{"formula": "SiCl3", "sg": "C2/m", "xc": "rev-vdW-DF2", "atomic volume [A^3/atom]": 28.4}
{"formula": "cubic Os3Si", "sg": "Fm-3m", "xc": "PBEsol", "atomic volume [A^3/atom]": 13.7}